First-principles data

Within rev-vdW-DF2, solid Zr(C11H20N3)(iPr-guan)(NMe2)2 (C11H20N3 has SMILES CC(C)(C)n1ccn(C(C)(C)C)c1=[N-]) (molecular crystal, space group P212121, 4 formula units per primitive cell, hypothetical, built from the Ti analogue's crystal structure with Ti swapped out) is found to have an average Zr–N bond length of 2.158 Å, a shortest intermolecular hydrogen–hydrogen contact distance of 2.08 Å, a shortest C···H contact between neighbouring molecules of 2.74 Å and a shortest intermolecular carbon–carbon contact distance of 3.38 Å.